Calculated properties

Calculations on Tl$_2$F$_3$ [C2/m] with DFT-r2SCAN yield a m$_h$* (⊥ ab plane) of 1.9 m_e, a b-axis hole effective mass of 3.1 m_e and a hole effective mass along the a axis of 14 m_e.
Calculations on CuCoPdO$_4$ [Imma] with r2SCAN+U shifted to the HSE06 gap yield a static refractive index n(0) of 3.56, a high-frequency dielectric constant of 12.6, an index of refraction at 589 nm of 3.80, a Δn (long-wavelength limit) of 0.287, a Δn(589 nm) of 0.639 and a direct-transition absorption onset at α = 1 × 10⁴ cm⁻¹ of 1.47 eV.
With r2SCAN+rVV10, we obtain for K$_2$TcI$_4$Br$_2$ [C2/m] an E$_{hull}$ of 6 meV per atom, an energy of cohesion of 2.94 eV/atom, a ρ$_{calc}$ of 4.40 g/cm3 and an energy of formation including the spin-orbit interaction of -1.009 eV/atom.
With r2SCAN+rVV10, we obtain for RbAuPaTe3 [Cmcm] an a-axis electron effective mass of 2.7 m_e, a m$_e$* along b of 17 m_e and a conduction-band effective mass along c of 29 m_e.
With DFT-r2SCAN, we obtain for CsAlPH [P6$_3$mc] an average Bader volume of Cs of 35.1 Å³, an average Bader volume of Al of 6.9 Å³, an average Bader volume of P of 38.8 Å³ and an average Bader volume of H of 13.1 Å³.
Calculations on ZrPd$_4$Pt$_3$ [Immm] with DFT-r2SCAN yield a bandwidth of hyperbolic dispersion of 0.00 eV and a mean imaginary part of the interband dielectric function from 800 to 2500 nm of 50.
Calculations on SrPtSn$_2$Ge [I4mm] with DFT-r2SCAN yield an ε$_1$ at 633 nm of 4.0 and an Im(ε) at 633 nm of 23.
Calculations on Ti$_6$Ir$_5$Ge [C2/m] with DFT-r2SCAN yield a Fermi-level DOS including spin-orbit effects of 0.47 per eV per atom.